Formula  System  Functional  Remark  Result
two-atom system of uncharged Mg and Nb in free space  lab energies for Mg on stationary Nb, classical scattering off the repulsive wall of the lowest electronic state found  scalar-relativistic r²SCAN  not checked against measurements  nuclear stopping cross section (at 126 eV) 154 eV Å²; nuclear stopping cross section (at 378 eV) 256 eV Å²; nuclear stopping cross section (at 1262 eV) 414 eV Å²; nuclear stopping cross section (at 3785 eV) 582 eV Å²
two-atom system of uncharged N and Xe in free space  vs. E$_{cm}$, classical scattering on the repulsive part of V(r), lowest state found  scalar-relativistic MP2  not checked against measurements  momentum-transfer cross section (at 100 eV) 3.20 Å²; momentum-transfer cross section (at 300 eV) 1.85 Å²; momentum-transfer cross section (at 1000 eV) 0.875 Å²; momentum-transfer cross section (at 3000 eV) 0.388 Å²
bare W(110) slab  ethanethiol adsorbed, A = 1.13 nm² per cell  transition-state theory on r²SCAN+rVV10  -  Arrhenius activation energy of molecular desorption (250 °C) 1.92 eV; log10 of the prefactor of molecular desorption in s⁻¹ (250 °C) 17.5; log10 of the rate constant of molecular desorption in s⁻¹ (150 °C) -5.5; log10 of the rate constant of molecular desorption in s⁻¹ (250 °C) -1.1; log10 of the rate constant of molecular desorption in s⁻¹ (350 °C) 1.9; log10 of the rate constant of molecular desorption in s⁻¹ (450 °C) 4.0
bare Ru(0001) slab  MoO2Cl2 adsorbed on a full inhibitor layer of ethanol (bound by EtOH → C2H5O* + ½ H2; 5.7 per nm²), less one molecule per cell,, A = 1.57 nm² per cell  transition-state theory on rev-vdW-DF2//r²SCAN+rVV10  not checked against measurements; it binds more strongly between the inhibitors; the adsorbed precursor is ionized, so this holds only at about one per cell; with estimated vibrations  Arrhenius activation energy of molecular desorption (400 °C) 0.45 eV; log10 of the rate constant of molecular desorption in s⁻¹ (250 °C) 12.0; log10 of the rate constant of molecular desorption in s⁻¹ (400 °C) 13.0